Simulation summary

Task: estimate the r2SCAN ΔSCF on r2SCAN+rVV10 geometries result for a surface O atom (bonded to 3 Zn, and to Zn of the adsorbate; 0.1 Å below the adsorbate-free surface's top heavy atom) beside the adsorbed product of the step O-ZnEt* + O3 → O-Zn(OOOEt)* (earlier: ZnEt2 binds at O-H and loses Et as C2H6) on hydroxylated wurtzite ZnO(0001) (5.6 bridging OH/nm²) (surface concentration Γ = 0.92 nm⁻²) (remark: its lab check passed, but had no case like this; the slab has an unscreened polarization field; the product may have lower forms).
Answer: final-state component of the O 1s CLS (referenced to the substrate line) -0.03 eV